gas-phase dissociative ionization e⁻ + ZnH(OtBu) → ZnH⁺ + OtBu + 2 e⁻ by ωB97M-V//ωB97X-D3(BJ) (remark: not checked against measurements) -> thermochemical threshold energy at 0 K 11.62 eV
the gas-phase dissociative electron attachment e⁻ + HfOF → HfO + F⁻ by ωB97M-V//ωB97X-D3(BJ) (remark: not checked against measurements) -> thermochemical threshold energy at 0 K 2.38 eV
the gas-phase dissociative electron attachment e⁻ + P(O)H → PH + O⁻ by CCSD(T)//ωB97X-D3(BJ) (remark: not checked against measurements) -> thermochemical threshold energy at 0 K 4.40 eV
the gas-phase dissociative electron attachment e⁻ + CrS → Cr + S⁻ by PBE0-D3(BJ)//ωB97X-D3(BJ) (remark: not checked against measurements) -> thermochemical threshold energy at 0 K 1.01 eV
electron-attachment-induced GeH3 loss from gas-phase Si(GeH3)Cl3 giving SiCl3⁻ by B2GP-PLYP-D3(BJ)//ωB97X-D3(BJ) (remark: not checked against measurements) -> thermochemical threshold energy at 0 K 0.34 eV
electron-attachment-induced CO loss from gas-phase W(CO)2(N2) giving W(CO)(N2)⁻ by PBE0-D3(BJ)//ωB97X-D3(BJ) (remark: not checked against measurements) -> thermochemical threshold energy at 0 K 1.28 eV
the gas-phase dissociative ionization e⁻ + Si(NMe2)2(OiPr) → Si(NMe2)(OiPr)⁺ + NMe2 + 2 e⁻ by PBE0-D3(BJ)//ωB97X-D3(BJ) (remark: not checked against measurements) -> thermochemical threshold energy at 0 K 9.62 eV
reaction LaCl2(NCO)(g) + e⁻ → LaCl2⁺(g) + NCO⁻(g) + e⁻ by CCSD(T)//ωB97X-D3(BJ) (remark: not checked against measurements) -> thermochemical threshold energy at 0 K 7.62 eV
gas-phase dissociative electron attachment e⁻ + Ta(iPr)Cl4 → TaCl4⁻ + iPr by PBE0-D3(BJ)//ωB97X-D3(BJ) (remark: not checked against measurements; a ground state's spin is unsure) -> thermochemical threshold energy at 0 K 0.23 eV
gas-phase DEA reaction e⁻ + NS → N + S⁻ by ωB97M-V//ωB97X-D3(BJ) (remark: not checked against measurements) -> thermochemical threshold energy at 0 K 2.76 eV
gas-phase dissociative ionization e⁻ + c-C6H12 → C6H11 (SMILES [CH]1CCCCC1) + H⁺ + 2 e⁻, parent molecule: cyclohexane by B2GP-PLYP-D3(BJ)//ωB97X-D3(BJ) (remark: this method's mean absolute error is over its lab check's limit) -> thermochemical threshold energy at 0 K 17.67 eV
gas-phase dissociative ionization e⁻ + SiCl2(NEt2) → SiCl(NEt2)⁺ + Cl + 2 e⁻ by ωB97M-V//ωB97X-D3(BJ) (remark: not checked against measurements) -> thermochemical threshold energy at 0 K 10.99 eV
gas-phase dissociative ionization e⁻ + GeH3(NMe2) → GeH3⁺ + NMe2 + 2 e⁻ by ωB97M-V//ωB97X-D3(BJ) (remark: not checked against measurements) -> thermochemical threshold energy at 0 K 10.87 eV
gas-phase ion-pair formation e⁻ + TiF4(thf) → TiF4⁻ + THF⁺ + e⁻, thf: tetrahydrofuran by B2GP-PLYP-D3(BJ)//ωB97X-D3(BJ) (remark: not checked against measurements) -> thermochemical threshold energy at 0 K 8.48 eV
gas-phase dissociative ionization e⁻ + Ti(OMe)3 → Ti(OMe)2 + OCH3⁺ (rearranged) + 2 e⁻ by B2GP-PLYP-D3(BJ)//ωB97X-D3(BJ) (remark: not checked against measurements) -> thermochemical threshold energy at 0 K 11.82 eV
ZnF2-loss channel in gas-phase electron ionization of (ZnF2)2 yielding ZnF2⁺ and 2 electrons by PBE0-D3(BJ)//ωB97X-D3(BJ) (remark: not checked against measurements) -> thermochemical threshold energy at 0 K 14.43 eV
dissociative ionization of gaseous CH2FI into CH2I + F⁺ + 2 e⁻ by electron impact by B2GP-PLYP-D3(BJ)//ωB97X-D3(BJ) (remark: this method's mean absolute error is over its lab check's limit) -> thermochemical threshold energy at 0 K 21.89 eV
dissociative attachment process e + SeI3 → I⁻ + SeI2 in the gas phase by PBE0-D3(BJ)//ωB97X-D3(BJ) (remark: not checked against measurements) -> thermochemical threshold energy at 0 K -2.38 eV
the gas-phase dissociative ionization e⁻ + Y(tBu)Cl2 → YCl2 + tBu⁺ + 2 e⁻ by B2GP-PLYP-D3(BJ)//ωB97X-D3(BJ) (remark: not checked against measurements) -> thermochemical threshold energy at 0 K 9.19 eV
gas-phase dissociative ionization e⁻ + Hf(vinyl)4 → Hf(vinyl)3 + C2H3⁺ + 2 e⁻ by ωB97M-V//ωB97X-D3(BJ) (remark: not checked against measurements) -> thermochemical threshold energy at 0 K 12.19 eV
the gas-phase ion-pair formation e⁻ + SiCl(NH2) → SiCl⁺ + NH2⁻ + e⁻ by CCSD(T)//ωB97X-D3(BJ) (remark: not checked against measurements) -> thermochemical threshold energy at 0 K 11.07 eV
gas-phase dissociative ionization e⁻ + GaH3(OMe2) → GaH3⁺ (as loosely held pieces) + Me2O + 2 e⁻ by B2GP-PLYP-D3(BJ)//ωB97X-D3(BJ) (remark: not checked against measurements) -> thermochemical threshold energy at 0 K 10.81 eV
gas-phase dissociative electron attachment e⁻ + ZrCl2(OEt) → ZrCl(OEt)⁻ + Cl by PBE0-D3(BJ)//ωB97X-D3(BJ) (remark: not checked against measurements) -> thermochemical threshold energy at 0 K 4.46 eV
the gas-phase dissociative electron attachment e⁻ + SiEtF2 → SiEtF + F⁻ by ωB97M-V//ωB97X-D3(BJ) (remark: not checked against measurements) -> thermochemical threshold energy at 0 K 1.71 eV